| Crystal | Space group | Method | Remark | Result |
|---|---|---|---|---|
| Ca2LaRuO6 | P-1 | SevenNet-l3i5+D3(BJ) (machine-learned potential) | not the ground state; doubtful | arithmetic mean of the Voigt and Reuss shear moduli 37.27 GPa; Young's modulus E in the Hill approximation 102.2 GPa; Poisson's ratio (Hill) 0.371; polycrystalline P-wave velocity 6.050 km/s; polycrystalline transverse sound velocity 2.741 km/s; Debye temperature from elastic constants 382.4 K |
| chalcopyrite magnesium silicon phosphide | - | DFT-r2SCAN | - | arithmetic mean of the Voigt and Reuss shear moduli 38.43 GPa; Young's modulus E in the Hill approximation 99.38 GPa; C11 130.7 GPa; C12 54.84 GPa; C13 66.88 GPa |
| MnIrGa | I4mm | PET-OMat-S (machine-learned potential) | not the ground state | arithmetic mean of the Voigt and Reuss shear moduli 87.91 GPa; Young's modulus E in the Hill approximation 232.9 GPa; C11 403.3 GPa; C12 90.67 GPa; C13 188.7 GPa; C33 257.7 GPa |
| IrAgCu2Al4 | P3m1 | PET-OMat-S (machine-learned potential) | - | arithmetic mean of the Voigt and Reuss shear moduli 45.74 GPa; Young's modulus E in the Hill approximation 121.8 GPa; C11 201.5 GPa; C12 98.59 GPa; C13 71.24 GPa; C33 202.4 GPa |